According to DFT-PBEsol, In₂BSb₃ in Imm2 (uniaxially strained by +2.4% along [001], zero transverse strain) has a D(E) averaged from about 0.2 eV below to about 0.2 eV above EF of 0.087 states/eV per atom, an E_strained − E_unstrained of 4.210 meV/atom and a σ_uniaxial (tensile > 0) of 2.007 GPa.
According to DFT-r2SCAN, gamma′-tetracobalt nitride has a D(E) averaged from about 0.2 eV below to about 0.2 eV above EF of 0.971 states/eV per atom, a spin polarization P close to the Fermi level of -79.53 %, a Voigt–Reuss–Hill shear modulus of 69.50 GPa, a Young's modulus E in the Hill approximation of 189.5 GPa, a stiffness matrix element C11 of 428.1 GPa and a stiffness matrix element C12 of 132.1 GPa.